DFT results

Within PET-OMat-S (machine-learned potential), MnNi5 (P-62m) is found to have a bulk modulus of 108 GPa.
Within HSE06, the (100) face of tetragonal Mg₄LaIr₂ (P4₂/mnm, no. 136) (8.4 Å film) is found to have a work function of 3.6 eV.
The (100) face of tetragonal rubidium calcium chloride (RbCaCl₃) (P4/mbm, no. 127) (7.4 Å film) was studied in r²SCAN, where its electron affinity equals 1.5 eV.
Pb substituting for Sn (site 1 of 2) in In5Sn3 (P4/mmm) (8.33% Pb) was studied in r²SCAN, where its lattice constant a equals 3.501 Å, its lattice constant c equals 17.58 Å and its change in volume per atom equals 0.939 %.